formula  symmetry  system  functional  remark  result
CdTe (F-43m) with Li on 3.12% of the Cd sites (4.5×10²⁰ cm⁻³)  -  periodic array of neutral dopants, at the undoped r2SCAN+rVV10 lattice, no spin-orbit coupling  HSE06 on r2SCAN geometries  this method missed its lab check  theoretical change in the band gap (undoped host with as many holes in jellium) 0.000 eV; rise of the absorption edge (undoped host with as many holes in jellium) 0.265 eV; optical effective mass (undoped host with as many holes in jellium) 0.591 m_e; unscreened plasma energy (undoped host with as many holes in jellium) 1.03 eV
β-Ga2O3  C2/m  Li on Ga's site next to N on O's site, charge +1, at a 3-fold site of O and a 4-fold site of Ga, C1 symmetry, atom: the defect's Li, with 4 O, 1 N and 1 Ga as neighbours  DFT (r2SCAN)  -  on-site force constant (stiffest axis, with all other atoms held) 11.3 eV/Å²; on-site force constant (middle axis, with all other atoms held) 5.16 eV/Å²; on-site force constant (softest axis, with all other atoms held) 3.49 eV/Å²